With r2SCAN, we obtain for an ordered alloy with Cr substituting for 1 of 16 W atoms in W (space group No. 229) (W₁₅Cr (Pm-3m), neutral cell, [100] uniaxial tension with lateral and shear stresses relaxed) (remark: run without spin, though a magnetic state lies lower at the highest stress) a transverse strain (along [010], at 15% tensile strain) of -4.4 %, a transverse strain (along [010], at 17.5% tensile strain) of -5.3 % and a transverse strain (along [010], at 20% tensile strain) of -6.4 %.
With r2SCAN, we obtain for an ordered alloy with Mn on 1 of 8 Ga sites in GaAs (space group F-43m) (neutral Ga7MnAs8 cell of symmetry F-43m, in tension along [111], other stresses relaxed) a transverse strain (along [1-10], at 15% tensile strain) of -2.2 %, a transverse strain (along [1-10], at 16.6% tensile strain) of -2.3 %, a transverse strain (along [1-10], at 17.5% tensile strain) of -2.2 %, a transverse strain (along [1-10], at 18.8% tensile strain) of -2.2 % and a transverse strain (along [1-10], at 20% tensile strain) of -2.2 %.
With r2SCAN, we obtain for ZnSe (space group No. 216) (stretched along [110], otherwise unconstrained) a transverse strain (perpendicular to the load and to [001], at 1% tensile strain) of 0.0 %, a transverse strain (perpendicular to the load and to [001], at 2.5% tensile strain) of 0.0 %, a transverse strain (perpendicular to the load and to [001], at 5% tensile strain) of 0.1 %, a transverse strain (perpendicular to the load and to [001], at 7.5% tensile strain) of 0.2 %, a transverse strain (perpendicular to the load and to [001], at 10% tensile strain) of 0.3 % and a transverse strain (perpendicular to the load and to [001], at 12.5% tensile strain) of 0.6 %.
With r2SCAN, we obtain for RuSi (space group Pm-3m) (under a constant hydrostatic pressure of 8 GPa, in tension along [100], other stresses relaxed, stress and strain counted from the hydrostatic state) a transverse strain (perpendicular to the load and to [010], at 1% tensile strain) of -0.2 %, a transverse strain (perpendicular to the load and to [010], at 2.5% tensile strain) of -0.5 %, a transverse strain (perpendicular to the load and to [010], at 5% tensile strain) of -1.0 %, a transverse strain (perpendicular to the load and to [010], at 7.5% tensile strain) of -1.7 % and a transverse strain (perpendicular to the load and to [010], at 8.8% tensile strain) of -2.1 %.